Within GGA-PBEsol, Sc at the Σ5 (210)[001] symmetric tilt grain boundary in fcc Cu (solute coverage of 1.17 nm⁻²) (remark: the same calculation in r2SCAN missed its lab check) is found to have a segregation energy from its most stable site in bulk Cu (negative if bound) (most stable site) of -0.87 eV.